1. oxidation of the Ga–P bond in the GaP cluster model Ga(OH)$_2$(H$_2$O)-PH$_2$ by HO$_2$⁻ in water, 3 further explicit waters, etchant at 1 mol/L, multistep oxidation: r2SCAN-D4/SMD//B3LYP-D4 (remark: this method missed its lab check; B3LYP-D4 and ωB97M-V disagree, so the saddle may be misplaced; the metal has fewer neighbors than in many solids, so may react far more easily than its film; the metal may hold too few waters; ωB97M-V's barriers on metals are below measured ones) effective activation Gibbs energy at 25 °C (maximum rise above the lowest preceding minimum, reactants included) 56.9 kJ mol⁻¹, base-10 logarithm of the per-bond Eyring rate in s⁻¹ at 25 °C and an etchant concentration of 1 mol L⁻¹ 2.8